| Crystal | Space group | Theory | Ratio of bulk to shear moduli (K/G) | Longitudinal speed of sound [km s⁻¹] | Transverse sound velocity [km s⁻¹] | Average sound velocity [km s⁻¹] | θ_Debye [K] | Minimum phonon thermal conductivity [W/mK] |
|---|---|---|---|---|---|---|---|---|
| TaYCa2O6 | P21/c, no. 14 | r²SCAN | 1.84 | 6.83 | 3.83 | 4.27 | 539 | 1.5 |